Within LAK, Rb5NaSOTe [P4mm] is found to have an enthalpy of mixing ΔH<sub>mix</sub> from the P4/mmm end members Rb<sub>5</sub>NaO<sub>2</sub>Te and Rb<sub>5</sub>NaS<sub>2</sub>Te of 5.194 meV/atom.